Simulation summary

orthorhombic Sr₂Ni₅Ge₄ [Fmmm, #69]
functional: DFT (r2SCAN)
permittivity at 633 nm (ε1): -0.12
permittivity at 633 nm (ε2): 13

tetragonal Rb₂KHg₂F₇ [I4/mmm, #139]
functional: DFT (r2SCAN)
distance to the next valence band: 0.00 eV

triclinic C₁₄H₁₇NO₆S [P1̄, #2]
functional: hybrid DFT (HSE06)
computed least direct gap: 3.53 eV
computed band gap with spin-orbit coupling: 3.46 eV

cubic Nb₆IrPt [Pm3̄, #200]
functional: DFT (r2SCAN)
states at Fermi level with spin-orbit coupling: 0.83 per eV per atom
cohesive energy with spin-orbit coupling: 6.69 eV/atom